- single Cu adatom on W(110) with 0.25 ML Ir substituted into the top layer: r2SCAN+rVV10 (remark: the added element's arrangement is assumed) nearest-neighbour distance to W at the saddle point for the most facile hop 2.47 angstrom, h$_{TS}$ of the easiest hop (zero at the clean surface's outermost atom) 2.02 angstrom, net Bader charge at the saddle point of the lowest-energy hopping path -0.15 e, Hirshfeld spin moment (absolute value) of the diffusing adatom at the top of the lowest hopping barrier 0.00 μB